DFT results

Formula	System	Theory	Remark	Thermodynamic charge-state transition energy (0/-1) from the valence band top of Si0.75Ge0.25 [eV]
V_Ge center in the near-interface region of SiO2-on-Si0.75Ge0.25(110) with Si0.75Ge0.25 strained in plane to Si	2.8 Å from interface 1 on the Si0.75Ge0.25 side, site with 4 Si neighbors	HISS	one site in one model; includes a wider rearrangement of the stack; not converged with the cell's size; the same calculation in HSE06 missed its lab check	0.83